When anatase-phase TiO$_{2}$ ((001)-oriented film under 0% biaxial strain, space group I41/amd) is calculated with PBEsol (remark: not checked against measurements), the lowest zone-center optical phonon (24-atom cell, no LO-TO splitting) is 70 cm-1 and the highest zone-center optical phonon (24-atom cell, no LO-TO splitting) is 807 cm-1. When RP-structured Sr$_{2}$TiO$_{4}$ ((001)-oriented film under 0% biaxial strain, space group I4/mmm) is calculated with PBEsol (remark: not checked against measurements), the lowest zone-center optical phonon (28-atom cell, no LO-TO splitting) is 69 cm-1 and the highest zone-center optical phonon (28-atom cell, no LO-TO splitting) is 814 cm-1. We ran PBEsol on the 8-formula-unit perovskite SrTiO$_{3}$ cell containing 1 Sr in place of Ti and 1 vacant O site (most stable configuration found, fully relaxed cell, P1 symmetry) (remark: not checked against measurements) and found that its lowest zone-center optical phonon (39-atom cell, no LO-TO splitting) is 67 cm-1 and its highest zone-center optical phonon (39-atom cell, no LO-TO splitting) is 837 cm-1. When rutile-type TiO$_{2}$ with 2 substitutional Y on the Ti sublattice and 1 vacancy on the O sublattice per 8-formula-unit cell (lowest-energy configuration found, (101) film coherently strained to RuO$_{2}$, space group P1) is calculated with PBEsol (remark: not checked against measurements; the rutile cell is partly reconstructed), the lowest zone-center optical phonon (23-atom cell, no LO-TO splitting) is 85 cm-1 and the highest zone-center optical phonon (23-atom cell, no LO-TO splitting) is 846 cm-1. We ran PBEsol on a (001) superlattice of rutile TiO2 and GeO2 (5 and 1 cation planes in turn, stress-free, space group C2/m) (remark: not checked against measurements) and found that its lowest zone-center optical phonon (36-atom cell, no LO-TO splitting) is 53 cm-1 and its highest zone-center optical phonon (36-atom cell, no LO-TO splitting) is 797 cm-1. When anatase TiO2 with 2 Sc for Ti and 1 W for Ti in 8 formula units (lowest arrangement found, stress-free, space group P1) is calculated with PBEsol (remark: not checked against measurements), the lowest zone-center optical phonon (24-atom cell, no LO-TO splitting) is 44 cm-1 and the highest zone-center optical phonon (24-atom cell, no LO-TO splitting) is 895 cm-1. We ran PBEsol on Sn-doped anatase TiO$_{2}$ (1 Sn replacing Ti per 16 f.u.) (space group P$\bar{4}$m2, zero stress) (remark: not checked against measurements) and found that its lowest zone-center optical phonon (48-atom cell, no LO-TO splitting) is 65 cm-1 and its highest zone-center optical phonon (48-atom cell, no LO-TO splitting) is 811 cm-1. We ran PBEsol on (Lu + F)-doped rutile TiO$_{2}$ (8-f.u. cell, 1 Ti replaced with Lu, 1 O replaced with F) (minimum-energy arrangement among those tried, cell and ions relaxed to zero stress, Imm2) (remark: not checked against measurements) and found that its lowest zone-center optical phonon (24-atom cell, no LO-TO splitting) is 57 cm-1 and its highest zone-center optical phonon (24-atom cell, no LO-TO splitting) is 793 cm-1.